| Compound | Space group | System | Functional | Result | measured |
|---|---|---|---|---|---|
| AlGaInSb<sub>3</sub> | No. 156 | - | DFT (PBEsol) | lowest optical phonon frequency at Γ (imaginary shown as negative) 33.88 1/cm | - |
| BiOBr | No. 62 | - | rVV10 | lowest optical phonon frequency at Γ (imaginary shown as negative) 35.79 1/cm | - |
| GeSi7 | Pmm2 | at 3 GPa | DFT (PBEsol) | lowest optical phonon frequency at Γ (imaginary shown as negative) 97.78 1/cm | - |
| WCaO<sub>4</sub> | No. 88 | - | r2SCAN meta-GGA | lowest optical phonon frequency at Γ (imaginary shown as negative) 84.83 1/cm | - |
| Nb2O5 | Pbam | -0.5% uniaxial strain along [010] | r2SCAN meta-GGA | lowest optical phonon frequency at Γ (imaginary shown as negative) 42.87 1/cm; relative permittivity ε<sub>r</sub> (electronic contribution, averaged over directions) 4.072; n<sub>avg</sub> (long-wavelength limit, mean over directions) 2.018 | unstrained Nb2O5 (B, C2/c): refractive index = 2.64 (at 632.8 nm) |
| Bi<sub>8</sub>Se<sub>9</sub> | No. 166 | - | SevenNet-l3i5+D3(BJ) (machine-learned potential) | lowest optical phonon frequency at Γ (imaginary shown as negative) 15.16 1/cm | - |
| BiNbLi<sub>2</sub>O<sub>6</sub> | No. 148 | -2% equibiaxial strain in (11-20) | DFT (PBEsol) | lowest optical phonon frequency at Γ (imaginary shown as negative) 98.45 1/cm | - |
| NbTaAg<sub>2</sub>O<sub>6</sub> | No. 225 | - | DFT (PBEsol) | lowest optical phonon frequency at Γ (imaginary shown as negative) -155.1 1/cm | - |
| MgCdTe2 | P-4m2 | -2.4% uniaxial strain along [001] | SevenNet-l3i5 (machine-learned potential) | lowest optical phonon frequency at Γ (imaginary shown as negative) 36.38 1/cm | - |
| hcp Ag | No. 194 | +1.5% equibiaxial strain in (0001) | PET-OMat-S (machine-learned potential) | lowest optical phonon frequency at Γ (imaginary shown as negative) 72.83 1/cm | - |
| TiS<sub>2</sub> | No. 164 | -2.4% [1-100] uniaxial strain | PBE+D3(BJ) | lowest optical phonon frequency at Γ (imaginary shown as negative) 170.8 1/cm | - |
| SnGe3Si8 | P3m1 | - | MACE-MPA-0 (machine-learned potential) | lowest optical phonon frequency at Γ (imaginary shown as negative) 45.70 1/cm | - |
| CuPt-ordered AlInP<sub>2</sub> | No. 160 | - | DFT (PBE) | lowest optical phonon frequency at Γ (imaginary shown as negative) 78.45 1/cm | - |
| NbNiCuAl | P4mm | - | DFT (PBE) | lowest optical phonon frequency at Γ (imaginary shown as negative) 147.1 1/cm | - |
| marcasite-type RuP<sub>2</sub> | - | +3% [100] uniaxial strain, lateral dimensions fixed | MACE-MPA-0+D3(BJ) (machine-learned potential) | lowest optical phonon frequency at Γ (imaginary shown as negative) 145.9 1/cm | - |
| Ti<sub>2</sub>SiGe | No. 12 | - | DFT-LDA | lowest optical phonon frequency at Γ (imaginary shown as negative) 39.68 1/cm | - |